ωB97M-V//ωB97X-D3(BJ) gives the gas-phase protolysis NbCp(CO)4 + N2H4 → Nb(NH2NH)(CO)4 + CpH (remark: this method missed its lab check on activation energies; the saddle lies below the separated products) a ΔH‡ (298 K, singlet path, vs. separated reactants) of 140.2 kJ/mol.
ωB97M-V//ωB97X-D3(BJ) gives the gas-phase protolysis MoH2(EtCp)2 + HI → MoH2(EtCp)I + EtCpH (EtCpH: 1-ethylcyclopentadiene) (remark: this method missed its lab check on activation energies) a ΔH‡ (298 K, singlet path, vs. separated reactants) of 179.2 kJ/mol.